{"formula": "ordered Cd₀.₅Hg₀.₅S", "sg": "P-4m2, No. 115", "xc": "DFT-PBEsol", "wavenumber of the lowest-lying optical phonon at the Brillouin zone centre (negative if imaginary) [cm⁻¹]": 34.13}
{"formula": "BaPbSn₂O₆", "sg": "Amm2, No. 38", "case": "+0.5% biaxial strain in the (001) plane", "xc": "DFT (r2SCAN)", "wavenumber of the lowest-lying optical phonon at the Brillouin zone centre (negative if imaginary) [cm⁻¹]": -30.94}
{"formula": "TaNiSi", "sg": "F-43m, No. 216", "xc": "revPBE", "wavenumber of the lowest-lying optical phonon at the Brillouin zone centre (negative if imaginary) [cm⁻¹]": 227.6}
{"formula": "MgGaAlSe₄", "sg": "I-4, No. 82", "xc": "DFT (r2SCAN)", "wavenumber of the lowest-lying optical phonon at the Brillouin zone centre (negative if imaginary) [cm⁻¹]": 83.07, "⟨ε∞⟩": 5.343, "long-wavelength index of refraction (isotropic average)": 2.312, "optical birefringence (extraordinary minus ordinary)": 0.058}